Computed values

Sr3AlGe2 (space group C2/m, monoclinic) was studied in r2SCAN, where its average volume per atom equals 31.7 Å³ per atom.
Within r2SCAN, a neutral vacant O site (Va_O) in CsNaTiO3 (space group Cmcm, orthorhombic) is found to have a ΔM_tot per vacancy of 0.00 μB.
a (1 1 1)-oriented Cu4MnTe4 surface (space group I-42m, tetragonal) was studied in r2SCAN, where its surface energy σ equals 0.37 J m-2.
Within HSE06, CuTi2O5 (space group C2/c, monoclinic) is found to have a calculated lowest direct bandgap of 3.54 eV, a crystallographic density Dx of 4.71 g/cc and a decomposition energy (negative if stable) of 56 meV/atom.
Within r²SCAN+rVV10, Sr2CuZn2 (space group Cmcm, orthorhombic) is found to have a ΔHf of -0.15 eV/atom.
Within r2SCAN, the (123) surface of Cu2ZnSnS4 (space group I-4) (remark: may be polar) is found to have a surface energy σ of 0.55 J m-2.
Within the study of adsorption in BEEF-vdW (on RPBE's structures), a (1 0 0)-oriented Ni5IrIn3PbSn2 surface (space group Pmm2, orthorhombic) is found to have a BEEF-vdW ensemble uncertainty in the H adsorption energy of 0.10 eV, a BEEF-vdW ensemble uncertainty in the S adsorption energy of 0.20 eV and a Bayesian error estimate (BEEF-vdW) for the difference in hydrogen and sulfur adsorption energies of 0.13 eV.
Within r2SCAN, Sr4CdO5 (space group I4/m) is found to have a STH level depth of 1.27 eV and a self-trapping energy of the hole polaron of 0.477 eV.
Within r²SCAN+rVV10, Sc5O6 (space group C2/m, monoclinic) is found to have an average volume per atom of 11.5 Å³ per atom.
Within r²SCANh, NiO (space group Fm-3m, cubic) is found to have a calculated bandgap of 4.02 eV. As measured, it has a band gap of 3.72 eV.
YPdPb (space group P-62m, hexagonal) was studied in BEEF-vdW, where its calculated bandgap equals 0.00 eV.
Within band alignment in G0W0 (on r²SCAN's bands), a (1 0 1)-oriented Na2HgTe2 surface (space group Ibam, orthorhombic) is found to have a quasiparticle ionisation energy (IE) from G_0W_0 of 5.61 eV and an electron affinity χ of the lowest-energy surface from G_0W_0 of 4.04 eV.